Calculated properties

## Sr2CoZnO2S2 [P3m1, No. 156]
r²SCAN results
formation energy: -2.0 eV per atom

## URuAl5 [P4/mmm, No. 123]
PBEsol+SOC results
remark: not the ground state
magnetic moment: 0.2 μB per atom

## Fe4CoNi2 [Fmm2], +2% biaxial strain in the (001) plane
HSE results
calculated band gap: 0.0 eV

## KAgC2N2 [R-3m, No. 166]
r²SCAN results
hole mass (harmonic mean over directions): 2.714 m_e
median energy of the optical transitions: 8.954 eV

## Fe3InSn2 [P6/mmm], at 12 GPa
PBEsol+DMFT results
largest lasting moment of a d shell in the paramagnet: 1.318 μB
largest instantaneous moment of a d shell: 2.039 μB
mass enhancement of the quasiparticles: 3.338

## Cr4ZrSe8 [P-3m1, No. 164], (0001) in-plane biaxial strain of +0.75%
PBEsol+DMFT results
largest lasting moment of a d shell in the paramagnet: 3.061 μB
largest instantaneous moment of a d shell: 3.320 μB

## NiAu6In2 [C2/m, No. 12]
BLYP results
density of states within about 0.2 eV of the Fermi level: 0.359 states/eV per atom

## Y2PbC [P63/mmc, No. 194]
SevenNet-l3i5 (machine-learned potential) results
bulk modulus: 78 GPa